DFT results

We ran r²SCAN on an O vacancy with added H near the interface of amorphous HfO2 on amorphous SiO2 (5.5 Å into the amorphous SiO2 from interface 1) (remark: one site in one model; this method missed its lab check) and found that its bond length Si-H (q = +1) is 1.449 Å, its harmonic Si-H stretch wavenumber, charge state +1 is 2432 cm-1, its anharmonic silicon-hydrogen stretching wavenumber, charge +1 is 2376 cm-1, its harmonic Si-D bond-stretching wavenumber, charge state q = +1 is 1750 cm-1 and its anharmonic Si-deuterium stretching vibrational frequency in the +1 charge state is 1721 cm-1.
When a substitutional Ni impurity at the In site (Ni_In) in InP (net charge: -1, unpaired electrons: 2, free-carrier scattering omitted) is calculated with r2SCAN + T-matrix and Boltzmann transport (remark: this method missed its lab check on dopants that give free carriers; the defect's scattering is probably a little low; leaves out scattering by the defect's spin or reorientation; rough, as it's largely extrapolated to long waves), the phonon heat conductivity for 1 × 10²¹ defects per cubic centimeter at 300 K is 6.09 W/mK.
We ran harmonic transition-state theory on r2SCAN+rVV10//rev-vdW-DF2 on hydrogen transfer to the surface (SiH3N(CH3)2* → SiH2N(CH3)2* + H*) on Si-terminated C54-TiSi2(111) with an initial F adatom density of 13.2 nm⁻² (cell cross-section 1.36 nm^2) (remark: the same calculation in rev-vdW-DF2 missed its lab check on clean surfaces' barriers; the layer has a lower arrangement that the search missed; the barrier may be too high, as the path starts above the reactants' lowest state; the surface itself rearranges; counts from the reactant's rearranged layer; the top may be too high, as its layer is in a higher form than the reactant's; the search may have missed a lower arrangement of the layer; may include a further rebuilding of the surface; the layer is metastable; any barrier to entering the layer is left out; may be too fast, as any rise to the separated fragments isn't counted) and found that its common logarithm of the reaction probability per surface collision from the gas phase at 300 °C, layer blocking not included is -0.7.
We ran DD-PBE0 on HSE06 geometries on Sn on Ga's site next to a vacancy of Ga in zinc-blende GaAs (F-43m) (charge 0, spin 1, about Cs symmetry, nucleus: As with 3 Ga at 2.44 to 2.46 Å, with the most spin) (remark: probably depends on the cell's size; rough, as it's sensitive to the k-mesh) and found that its ⁷⁵As nuclear quadrupole coupling constant is 39.6 MHz.
When an O vacancy with added H near the interface of Al-doped HfO2/SiO2 on Si(001) (0.5 Å into the amorphous SiO2 from interface 2, the first interface of SiO2 with HfO2) is calculated with HISS (remark: one site in one model; includes a wider rearrangement of the stack; not checked against measurements), the passivation reaction energy referenced to molecular H2 (E_F at Si mid-gap, negative = exothermic) is -0.05 eV.
When the wet-etch step in which HBr in water breaks the Cd-Se bond of the CdSe cluster model Cd(OH)(H2O)2-SeH (microsolvated by 3 additional H2O, c(preassociated etchant) = 1 mol/L, entering ligand first adds to the metal center) is calculated with PBE0-D3(BJ)/SMD//B3LYP-D4 (remark: this method missed its lab check; includes the metal's uptake of water; the metal may hold too few waters), the ΔG_RC relative to isolated reactants (T = 25 °C) is -69.7 kJ mol⁻¹, the ΔG of TS1 for Cd-Br bond formation at 25 °C with respect to the separate reactants is -60.3 kJ mol⁻¹, the free energy at 25 °C of the intermediate with the bond unbroken and a new non-aqua ligand on the metal centre, relative to the isolated reactants is -95.2 kJ mol⁻¹, the ΔG of TS2 vs. separated reactants (Cd–Se cleavage, 25 °C) is -35.4 kJ mol⁻¹ and the free energy of the product complex with respect to the isolated reactants at 25 °C is -38.2 kJ mol⁻¹.
We ran optB88-vdW//rev-vdW-DF2 on the surface reaction CH3CH2I(ad) → C2H5(ad) + I(ad) on ethylbenzene-modified Mo(110) (1.7 molecules nm⁻²) (1.75 nm² cell, PhEt: ethylbenzene) (remark: the same calculation in rev-vdW-DF2 missed its lab check on clean surfaces' barriers; a structure isn't fully relaxed; the search may have missed a lower arrangement of the layer; the clean surface's cell may differ in width) and found that its E_TS(covered) − E_TS(clean), both relative to the gas phase is 0.07 eV.
We ran r2SCAN with semicore states on an O atom (bonded to 1 In and 2 Ga at 1.88 to 2.17 Å) in amorphous In-Ga-O with In:Ga = 1:1 (undefected host, quenched structure no. 8) (remark: such values missed their lab check; a learned potential made the glass) and found that its oxygen-17 quadrupolar coupling C_Q is 4.48 MHz.
We ran optB86b-vdW on a parallel-oriented bilayer of SnS2 undergoing interlayer sliding from AbC AbC to AbC BcA order (stacking notation starts at the bottom, capitals mark anions) (remark: not checked against measurements) and found that its maximum restoring shear stress for interlayer sliding away from AbC AbC stacking is 455 MPa.
We ran HSE06 on La at a substitutional site (La_C) in diamond (C) (neutral charge state with 1 unpaired electron) (remark: rough, as its electronic state depends on the k-points) and found that its nearest-neighbor La–C distance is 1.94 Å and its interatomic distance r between La and its 2nd–4th closest C atoms is 2.04 Å.
We ran r2SCAN + harmonic transition-state theory on an O vacancy near the interface of SiO2 on the polar faces of Al0.25Ga0.75N (3.0 Å into the amorphous SiO2 from interface 1, the metal face, (0001), of Al0.25Ga0.75N against SiO2, total charge +1, reaction: Si-H-Si → Si-Si + H on a nearby anion) (remark: one path at one site in one model; only H's modes are counted; no tunnelling; not checked against measurements) and found that its ratio of forward rate constants for H and D, k_f(H)/k_f(D), at 125 °C is 2.1, its ratio of forward rate constants for H and D, k_f(H)/k_f(D), at 400 °C is 1.7, its kinetic isotope effect on the reverse rate constant, k_H/k_D, at 125 °C is 4.3 and its kinetic isotope effect on the reverse rate constant, k_H/k_D, at 400 °C is 2.5.
We ran rev-vdW-DF2 on the reaction SiH(CH3)3* → Si(CH3)3* + H* on Ir(111) precovered with 7.8 Cl per nm² (1.03 nm² cell) (remark: this method missed its lab check on clean surfaces' barriers; the search may have missed a lower arrangement of the layer) and found that its activation energy (E_a) relative to the adsorbed reactant state is 0.36 eV.
We ran TASK on interstitial H near the interface of nitrided SiO2 on Si0.75Ge0.25(110) strained to Si (site in a-SiO2 at 5.1 Å from interface no. 2, bound to 1 O in the +1 state and to 1 Si in the -1 state) (remark: one site in one model; one charge is only metastable; its depth differs with its charge; the same calculation in HSE06 missed its lab check) and found that its Fermi level position above the Si0.75Ge0.25 VBM where the stable charge state changes between +1 and 0 is 0.92 eV and its Fermi level position above the Si0.75Ge0.25 VBM where the stable charge state changes between 0 and -1 is -0.76 eV.
We ran RPBE//r2SCAN+rVV10 on the reaction BCl3 → BCl2* + Cl* (dissociative adsorption) on clean (110) surface of Ta (periodic surface cell, 1.23 nm²) (remark: not checked against measurements) and found that its adsorption energy before reaction (negative if bound) is -1.15 eV, its ΔE_rxn from the separated reactants to the product is -2.28 eV and its best-site reaction energy, separated reactants to product (best of the sites found) is -2.38 eV.
We ran PBEsol on r2SCAN geometries on Ru-site B in amorphous Ru80P20 (mean value over the sites sampled) (remark: not checked against measurements; a learned potential made the glass) and found that its substitutional energy with respect to bulk boron and bulk ruthenium is 0.23 eV.
We ran r²SCAN on an O atom (bonded to 1 Ga and 2 Zn; 3.48 Å from the defect) at an O vacancy holding two H (charge 0; as two H on metals; the missing O was bonded to 4 Zn; nearest metals Zn at 1.6 Å, Zn at 1.8 Å, Zn at 2.3 Å, Zn at 2.6 Å and Zn at 3.4 Å) in amorphous Ga-Zn-O with Ga:Zn = 1:2 (remark: such values missed their lab check; a learned potential made the glass) and found that its oxygen-17 quadrupolar coupling C_Q is 4.86 MHz and its electric-field-gradient (EFG) asymmetry η is 0.13.